First-principles data

CaCo2P2 (I4/mmm), (101) surface, ending in P over Co; r2SCAN meta-GGA; work function: 4.78 eV
Cu<sub>2</sub>TiTe<sub>3</sub>(100) surface (C2/m, No. 12), top layer Cu, then 2 Te; r2SCAN meta-GGA; azimuthally averaged tensile surface stress: -0.3 N/m